Computed values

We ran HSE06 hybrid DFT on a neutral Ca interstitial in Cs4CaF5 (I4/m) (30-atom cell, from the pure elements) (remark: doubtful: it includes the strain energy of another functional's geometry) and found that its E_form is 2.48 eV.
When a (100)-oriented surface of Nb2TiAs (No. 82) (10.2 Å thick film) is calculated with r2SCAN meta-GGA, the work function Φ is 3.78 eV.
When a 2D form of VMoWSe6 (No. 8) (thickness 1 layer) is calculated with r2SCAN+D3(BJ), the calculated energy band gap is 0.33 eV.
We ran r2SCAN meta-GGA on La2AgCu (Pmc21) and found that its length of lattice vector a is 4.811 angstrom, its lattice parameter b is 5.826 angstrom, its length of lattice vector c is 7.624 angstrom, its theoretical density is 6.982 g/cm³, its mean distance to the closest neighbouring atom is 2.947 angstrom and its separation of the closest pair of atoms is 2.836 angstrom.
We ran r2SCAN meta-GGA on the point defect Vac_Au^× (14-fold site) in Al2Au4YMg (No. 166) (32-atom cell, chemical potentials of the pure elements) and found that its E_form is 0.82 eV.
When Ag3NiCo4 (No. 65) is calculated with PBEsol+DMFT, the max. long-lived d moment (PM state) is 1.563 μ_B, the largest instantaneous d-shell magnetic moment is 1.833 μ_B and the effective mass enhancement is 6.599.
We ran HSE06 hybrid DFT on a neutral P-on-As antisite in La6P3As2Bi (C2/m) (36-atom cell, from the pure elements) (remark: doubtful: it includes the strain energy of another functional's geometry) and found that its E_form is 0.12 eV.
We ran DFT-LDA on a (001)-oriented film of InZn3 (~8 Å thick) and found that its work function Φ is 4.53 eV.
We ran TM on SnMn4O8 (No. 12) (remark: not the ground state) and found that its calculated maximum bandgap in the neighbourhood of the Fermi energy is 0.436 eV and its calculated occupied-unoccupied gap is 0.436 eV.
When the (100) surface of La4Ag3Sn (I4/mmm) (13.5 Å film) is calculated with HSE06 hybrid DFT, the calculated energy band gap is 0.00 eV.
When a neutral Bi-on-Ir antisite in Ir2BiO6 (P-31m) (27-atom cell) is calculated with r2SCAN meta-GGA (remark: not the ground state), the mean outward displacement of first-shell atoms from the defect site is 0.185 angstrom and the greatest distance moved by any host atom is 0.221 angstrom.
When Au4Y4SiGe3 (No. 8) is calculated with r2SCAN meta-GGA, the theoretical density is 9.236 g/cm³, the mean distance to the closest neighbouring atom is 2.706 angstrom, the length of lattice vector a is 16.82 angstrom, the lattice parameter b is 4.382 angstrom, the length of lattice vector c is 7.597 angstrom and the interaxial angle β in the conventional cell is 116.8 deg.